With PET-MAD-S 1.6 (machine-learned potential), we obtain for Ti3Mo3SnGe (space group R3) a Voigt–Reuss–Hill shear modulus of 86.94 GPa, an E_VRH of 219.9 GPa, an elastic stiffness coefficient c11 of 270.0 GPa, an elastic stiffness coefficient c12 of 102.1 GPa, an elastic stiffness coefficient c13 of 96.81 GPa and an elastic stiffness coefficient c33 of 271.2 GPa.

With DFT (PBEsol), we obtain for ScGa4AlAs6 (space group P3m1) (on the lattice of ScGa4AlP6) a theoretical smallest direct gap of 1.330 eV.

Calculations on K6Au2IBr3 (space group C2) with DFT (r2SCAN) yield a frequency of the lowest Γ-point optical mode (negative values denote imaginary frequencies) of 33.62 1/cm.

Calculations on Na2CuSiS2Se2 (space group Fmm2) with PET-OMAD-S (machine-learned potential) yield a ΔEf of -0.6 eV/atom.

Calculations on AcAgOS (space group P4/nmm) with DFT (r2SCAN) yield a CBM effective mass of 0.28 m_0.

Calculations on Sc3ZnS (space group Pm-3m) with DFT (r2SCAN) yield a ΔEf of -0.8 eV/atom.

Calculations on Sr4NBiO (space group I4mm) with DFT (PBEsol) yield a mean atomic volume of 26 Å³ per atom.

Calculations on antiperovskite Sc3InN (space group Pm-3m) (-3% uniaxial strain along [111]) with DFT (PBEsol) yield a D(E) averaged from about 0.2 eV below to about 0.2 eV above EF of 0.449 states/eV per atom, an energy relative to the unstrained structure of 10.63 meV/atom and a σ (uniaxial, tension positive) of -6.707 GPa.

Calculations on zinc aluminum telluride (space group Fd-3m) with DFT (PBEsol) yield a theoretical electronic band gap of 0.6 eV.

Calculations on BaLaMg2 (space group P4/mmm) with hybrid DFT (HSE06) yield a mean atomic volume of 36 Å³ per atom.

With MS-PBEl, we obtain for Pt4ZrS5Se5 (space group P3m1) (remark: doubtful: it includes the strain energy of another functional's geometry) a ΔEf of -0.5 eV/atom.

Calculations on Mg3Ir2RhSn3 (space group P-62m) with PET-OMAD-S (machine-learned potential) yield an elastic stiffness coefficient c44 of 63.86 GPa, a νH of 0.307, a polycrystalline longitudinal sound velocity of 4.448 km s⁻¹, an isotropic aggregate VS of 2.348 km s⁻¹ and a Debye temperature (elastic) of 300.9 K.

With LAK, we obtain for V3CrW2 (space group Amm2) (remark: doubtful: it includes the strain energy of another functional's geometry) a ΔEf of 0.1 eV/atom.

Calculations on LaCoGa5 (space group P4/mmm) with PBEsol+SOC yield a theoretical electronic band gap of 0.0 eV.

With DFT-LDA, we obtain for Hf4AlPb (space group I422) a theoretical electronic band gap of 0.0 eV.

Calculations on ZrSHCl (space group R3m) with HSE06+D3(BJ) yield a ΔEf of -1.6 eV/atom.

Calculations on AuPb (space group P21/m) with HSE12s yield a theoretical electronic band gap of 0.0 eV.

With DFT (PBEsol), we obtain for cubic perovskite CsCaCl3 (space group Pm-3m) a frequency of the lowest Γ-point optical mode (negative values denote imaginary frequencies) of 45.35 1/cm.

Calculations on SrMg2TeO6 (space group R-3) (at 7.5 GPa) with G0W0+BSE yield an EB of the lowest-lying direct exciton of 1.361 eV, an EX (lowest bright state) of 6.335 eV and a n at 589 nm including e–h interaction of 1.794.

With hybrid DFT (HSE06), we obtain for BaGe2O3 (space group Imma) a ΔEf of -1.8 eV/atom.

Calculations on Y2ZnIn (space group Fm-3m) with DFT (r2SCAN) yield a D(E) averaged from about 0.2 eV below to about 0.2 eV above EF of 0.637 states/eV per atom and an average band velocity magnitude at EF of 3.807 10⁵ m/s.

Calculations on CaLa2Li3 (space group P4/mmm) with DFT (r2SCAN) yield a D(E) averaged from about 0.2 eV below to about 0.2 eV above EF of 1.229 states/eV per atom.

With hybrid DFT (HSE06), we obtain for Zr2AgAl (space group P4/mmm) a D(E) averaged from about 0.2 eV below to about 0.2 eV above EF of 0.639 states/eV per atom, an average band velocity magnitude at EF of 4.088 10⁵ m/s, a Voigt–Reuss–Hill shear modulus of 39.24 GPa, an E_VRH of 105.1 GPa, an elastic stiffness coefficient c11 of 125.9 GPa and an elastic stiffness coefficient c12 of 100.9 GPa.

With DFT (PBEsol), we obtain for PbPtO4 (space group Cmmm) a D(E) averaged from about 0.2 eV below to about 0.2 eV above EF of 0.206 states/eV per atom.